With DFT-PBEsol, we obtain for VHfTaC3 in Imm2 a polycrystalline longitudinal elastic wave velocity vl of 7.049 km/s, a polycrystalline shear wave velocity of 4.252 km/s and a Debye temperature (elastic) of 635.7 K.

With DFT-PBEsol, we obtain for AlGa4As3N2 in C2 a polycrystalline longitudinal elastic wave velocity vl of 5.721 km/s, a polycrystalline shear wave velocity of 3.243 km/s and a Debye temperature (elastic) of 416.8 K.

With MACE-MPA-0 (machine-learned potential), we obtain for PtWHf2 in Fm-3m a polycrystalline longitudinal elastic wave velocity vl of 4.352 km/s, a polycrystalline shear wave velocity of 2.268 km/s and a Debye temperature (elastic) of 288.8 K.

With MACE-MPA-0 (machine-learned potential), we obtain for NiWTi2 in Fm-3m a polycrystalline longitudinal elastic wave velocity vl of 5.199 km/s, a polycrystalline shear wave velocity of 2.518 km/s and a Debye temperature (elastic) of 343.9 K.

With DFT-PBEsol, we obtain for Na4Ag2BrCl5 in Cmmm a polycrystalline longitudinal elastic wave velocity vl of 3.802 km/s, a polycrystalline shear wave velocity of 1.933 km/s and a Debye temperature (elastic) of 230.9 K.

With PET-MAD-S 1.6 (machine-learned potential), we obtain for NbInMg4O8 in F-43m a polycrystalline longitudinal elastic wave velocity vl of 7.000 km/s, a polycrystalline shear wave velocity of 3.774 km/s and a Debye temperature (elastic) of 557.2 K.

Calculations on PbHg3Te4 in P-43m with WC yield a polycrystalline longitudinal elastic wave velocity vl of 2.401 km/s, a polycrystalline shear wave velocity of 0.711 km/s and a Debye temperature (elastic) of 71.89 K.

With DFT-r2SCAN, we obtain for Mn2Ni3Cu in P4/mmm a polycrystalline longitudinal elastic wave velocity vl of 5.606 km/s, a polycrystalline shear wave velocity of 3.053 km/s and a Debye temperature (elastic) of 448.8 K.

With PET-MAD-S 1.6 (machine-learned potential), we obtain for InAuScLi in F-43m a polycrystalline longitudinal elastic wave velocity vl of 4.043 km/s, a polycrystalline shear wave velocity of 2.169 km/s and a Debye temperature (elastic) of 274.2 K.

Calculations on half-Heusler AlLiGe with PET-OMAD-S (machine-learned potential) yield a polycrystalline longitudinal elastic wave velocity vl of 5.900 km/s, a polycrystalline shear wave velocity of 3.613 km/s and a Debye temperature (elastic) of 456.5 K.

With PET-OMat-S (machine-learned potential), we obtain for AuPt6Sb in Fm-3m a polycrystalline longitudinal elastic wave velocity vl of 3.504 km/s, a polycrystalline shear wave velocity of 1.189 km/s and a Debye temperature (elastic) of 158.2 K.

With SevenNet-0 (machine-learned potential), we obtain for Cu3Ta in Pm-3m a polycrystalline longitudinal elastic wave velocity vl of 4.541 km/s, a polycrystalline shear wave velocity of 2.056 km/s and a Debye temperature (elastic) of 292.9 K.